hybrid DFT (HSE06) gives SrCa2BiN3 in C2/m a ρ of 4.64 g/cm^3.
DFT (r2SCAN) predicts that Ba2Ge in Pnma has a ρ of 4.92 g/cm^3, an energy above the convex hull of competing phases of -66 meV per atom and an E_coh of 3.29 eV atom⁻¹.
In experiments on RuO4 (C2/c), the density is 3.29 g/cm³ (monoclinic, relative density). r2SCAN+rVV10 gives ruthenium tetroxide (RuO₄) in C2/c a ρ of 3.82 g/cm^3 and an E_coh of 4.30 eV atom⁻¹.
r2SCAN+rVV10 gives Ba2AuSb in Fm-3m a ρ of 7.15 g/cm^3, an energy above the convex hull of competing phases of 13 meV per atom and an E_coh of 3.87 eV atom⁻¹.
DFT (r2SCAN) gives BaAl₂I₈ in P-4n2 a ρ of 3.40 g/cm^3, an energy above the convex hull of competing phases of 11 meV per atom and an E_coh of 2.91 eV atom⁻¹.
DFT (r2SCAN) predicts that TaOsIr in Cmcm has a ρ of 20.47 g/cm^3, an energy above the convex hull of competing phases of 182 meV per atom, an E_coh of 8.08 eV atom⁻¹ and a N(E_F) of 0.76 per eV per atom.
DFT (r2SCAN) gives LaCu3O6 in P21/m a ρ of 5.83 g/cm^3 and an E_coh of 4.69 eV atom⁻¹.
DFT (r2SCAN) gives Zn₃GeO₅ in P-1 a ρ of 4.85 g/cm^3, an energy above the convex hull of competing phases of 46 meV per atom and an E_coh of 4.18 eV atom⁻¹.
r2SCAN+U gives Sr3NiO5 in Immm a ρ of 5.37 g/cm^3, an energy above the convex hull of competing phases of 70 meV per atom and a N(E_F) of 0.23 per eV per atom.
DFT-PBEsol gives ZnBe₃Mo₄N₈ in Pm a ρ of 6.70 g/cm^3 and an energy above the convex hull of competing phases of 34 meV per atom.
r2SCAN+rVV10 gives LaBiZrS₅ in P2₁/c (no spin) a ρ of 5.61 g/cm^3 and an E_coh of 5.16 eV atom⁻¹.
DFT-PBEsol gives L12 Ni₃Pd a ρ of 10.17 g/cm^3 and a N(E_F) of 1.67 per eV per atom.
DFT (r2SCAN) gives YAg₃ in P4/mmm (no spin) a ρ of 8.37 g/cm^3, an E_coh of 3.36 eV atom⁻¹ and a N(E_F) of 0.362 per eV per atom.
DFT (r2SCAN) gives Be₈SiC₅ in I-4m2 a ρ of 2.63 g/cm^3, an energy above the convex hull of competing phases of 78 meV per atom and an E_coh of 5.44 eV atom⁻¹.
DFT (r2SCAN) predicts that TlPr2MnTe5 in C2/m has a ρ of 6.05 g/cm^3 and an energy above the convex hull of competing phases of 56 meV per atom.
DFT (r2SCAN) predicts that Al3O5 in Immm has a ρ of 3.70 g/cm^3, an energy above the convex hull of competing phases of 258 meV per atom and an E_coh of 5.97 eV atom⁻¹.
r2SCAN+rVV10 predicts that YPtAuCd in F-43m has a ρ of 12.53 g/cm^3, an E_coh of 4.69 eV atom⁻¹ and a N(E_F) of 0.431 per eV per atom.
DFT (r2SCAN) predicts that Ni2Pd4Cu3 in I4/mmm has a ρ of 10.52 g/cm^3, an energy above the convex hull of competing phases of 28 meV per atom, an E_coh of 4.21 eV atom⁻¹ and a N(E_F) of 0.45 per eV per atom.
r2SCAN+rVV10 predicts that Co2RuSb4 in I4/mmm has a ρ of 8.91 g/cm^3, an energy above the convex hull of competing phases of 329 meV per atom, an E_coh of 3.84 eV atom⁻¹ and a N(E_F) of 0.49 per eV per atom.
DFT (r2SCAN) predicts that Cu₂₀Zn₃Be₇O₄₀ in P3m1 has a ρ of 5.61 g/cm^3, an energy above the convex hull of competing phases of 73 meV per atom and an E_coh of 4.29 eV atom⁻¹.
In experiments on Lu2O3 (Ia-3), the density is 9.4 g/cm³ (powder). r2SCAN+U gives Lu2O3 in R-3c (no spin) a ρ of 9.72 g/cm^3.
r2SCAN+rVV10 gives Cu2TiO3(SeO3) in P-1 a ρ of 4.91 g/cm^3, an energy above the convex hull of competing phases of 98 meV per atom and an E_coh of 4.79 eV atom⁻¹.
r2SCAN+rVV10 gives OsGa₂ in I4/mmm a ρ of 13.09 g/cm^3, an energy above the convex hull of competing phases of 56 meV per atom, an E_coh of 5.07 eV atom⁻¹ and a N(E_F) of 0.01 per eV per atom.
DFT (r2SCAN) predicts that InNbO₃ in P-1 has a ρ of 5.93 g/cm^3, an energy above the convex hull of competing phases of 51 meV per atom, an E_coh of 5.77 eV atom⁻¹ and a N(E_F) of 0.10 per eV per atom.